Calculated properties

compound, space group, system, method, remark, result
ordered Mg0.5Cd0.5S0.5Se0.5, P3m1, "arsenic at the sulfur position (next to 3 Cd and 1 Mg), 1 in every 8 substituted", PBEsol, -, ΔE_sub 2.59 eV
intermetallic LaPdCd, P31m, "gold at the palladium position (next to 3 Cd and 6 La), 1 in every 9 substituted", MS-PBEl, -, density of states N(E) averaged over approximately E_F ± 0.4 eV 0.699 states/eV per atom
intermetallic Zr6PtPd, Pm-3, "hafnium at the zirconium position, 1 in every 24 substituted", OFR2, doubtful: it includes the strain energy of another functional's geometry, ΔE_sub 0.05 eV
intermetallic IrCo2Ga (1 1 0), F-43m, 4.1-Å-thick slab, r2SCAN, -, work function φ 4.76 eV
Ag2GeSiSr, I4mm, -, PBEsol, without LO-TO splitting, maximum zone-center phonon frequency (no LO-TO splitting) 328 cm-1
Ca3Mg3In2, P-62m, -, sX-LDA, -, density of states N(E) averaged over approximately E_F ± 0.4 eV 0.566 states/eV per atom
bismuth molybdenum oxide Bi2MoO6, C2/m, -, r2SCAN, -, ΔE_f -1.76 eV/atom
Au4Ag7, P-6m2, "neutral Au vacancy (10-fold site), 33-atom cell", HSE06, -, density of states N(E) averaged over approximately E_F ± 0.4 eV 0.239 states/eV per atom
intermetallic PdAuCuSn2 (11-20), P3m1, 6.6-Å-thick slab, HSE06, -, work function φ 4.49 eV
calcium tin nitride Ca4Sn2N, I41/amd, -, PBEsol, without LO-TO splitting, maximum zone-center phonon frequency (no LO-TO splitting) 387 cm-1
Ge6SSe3Te2, P1, "Bi substituting for Te (site 2 of 2), 1 in 8", LDA, doubtful: it includes the strain energy of another functional's geometry, ΔE_sub 1.10 eV
zirconium tungsten molybdenum sulfide ZrWMoS6, Cm, "sheet, 1 monolayer", HSE06+D3, -, CBM depth below vacuum 5.72 eV
famatinite Cu3SbS4, I-42m, "Re substituting for Cu (site 1 of 2), 1 in 12", r2SCAN, -, density of states N(E) averaged over approximately E_F ± 0.4 eV 0.330 states/eV per atom
sodalite-type Al6Ca4O13, -, "niobium at the aluminum position, 1 in every 12 substituted", HSE06, -, calculated largest E_g near the Fermi energy 3.835 eV; calculated E_gap (HOMO-LUMO) 1.733 eV
Mg9InGa2, P4/mmm, -, HSE03, -, density of states N(E) averaged over approximately E_F ± 0.4 eV 0.361 states/eV per atom
intermetallic ScAg3Zn2, P63/mmc, "tungsten at the scandium position, 1 in every 6 substituted", MS-PBEl, doubtful: it includes the strain energy of another functional's geometry, ΔE_sub 3.67 eV
intermetallic Sr2AgZn (0 1 0), Amm2, 4.5-Å-thick slab, r2SCAN, -, γ_surf 0.57 J/m2
AlB2-type PuB2, P6/mmm, "C substituting for B, 1 in 24", r2SCAN, "not the ground state; doubtful: the cells may be in different spin or electronic states, so their differences needn't come from the stated change", density of states N(E) averaged over approximately E_F ± 0.4 eV 0.668 states/eV per atom; DOS spin polarization near E_F 44.09 %; total spin moment per cell 48.13 μB; largest single-site spin moment (m_max) 4.199 μB
intermetallic Mn2FePtPd8, Cm, -, r2SCAN, -, total magnetic moment per atom 1.20 Bohr magnetons per atom
intermetallic Nb6Mo5Mn (0 0 1), Immm, 13.4-Å-thick slab, r2SCAN, -, work function φ 4.57 eV
rubidium calcium zinc selenide Rb2CaZn2Se4, C2/m, "neutral native zinc interstitial, 36 atoms per supercell, pure elements as reference", PET-OMat-S (machine-learned potential), -, defect formation enthalpy ΔH_f 1.65 eV
intermetallic Ni8InSn2 (0 0 1), Immm, 5.5-Å-thick slab, r2SCAN, -, avg. NN distance r_NN 2.513 Å; slab thickness d between the centres of the outermost atoms 3.604 Å; separation of the closest pair of atoms 2.482 Å
CuAgMnSiS4, I-4, -, SevenNet-0 (machine-learned potential), -, cell volume per atom 20.0 Å³/atom
1T-PdS2, P-3m1, -, r2SCAN+D3(BJ), -, density of states N(E) averaged over approximately E_F ± 0.4 eV 0.302 states/eV per atom
intermetallic RuAl2, Fddd, "osmium at the ruthenium position, 1 in every 8 substituted", mBEEF, doubtful: it includes the strain energy of another functional's geometry, ΔE_sub 0.56 eV
Sc3C, R-3m, "(11-20) surface, 4.9 Å film", HISS, doubtful: it includes the strain energy of another functional's geometry, γ_surf 1.65 J/m2
manganese tin sulfide Mn2SnS4, Cmmm, -, PBEsol, -, density of states N(E) averaged over approximately E_F ± 0.4 eV 0.234 states/eV per atom; largest single-site spin moment (m_max) 4.102 μB
Ca4N2BrI, R-3m, "(11-20) surface, 3.7 Å film", HISS+SOC, -, CBM depth below vacuum 1.64 eV
MnNSiY, -, "(100) film, ≈7-Å-thick layer with the outermost Mn substituted by Ni, indices in the ordered crystal's lattice basis", HSE06, -, density of states N(E) averaged over approximately E_F ± 0.2 eV 0.226 states/eV per atom; DOS spin polarization near E_F 97.83 %; largest single-site spin moment (m_max) 2.967 μB
intermetallic NbRuIr2, P4/mmm, "neutral iridium vacancy, 32 atoms per supercell, pure elements as reference", HSE06, doubtful: it includes the strain energy of another functional's geometry, defect formation enthalpy ΔH_f 4.17 eV
intermetallic V6Mo2Mn (0 1 0), C2/m, 8.5-Å-thick slab, MS-B86bl, -, calculated electronic band gap 0.00 eV
intermetallic Nb4Pt, Fmmm, "neutral platinum on the niobium site (next to 10 Nb and 4 Pt), 35-atom host supercell, Nb-rich regime", HSE06, doubtful: it includes the strain energy of another functional's geometry, defect formation enthalpy ΔH_f 0.46 eV